Computed values

Q: What does HSE06 give for LiNbRhIn (space group #216)?
A: The calculated bandgap energy is 1.10 eV.

Q: What does r²SCAN+rVV10 give for K₃YAc₂Se₆ (space group #12)?
A: The calculated bandgap energy is 2.60 eV.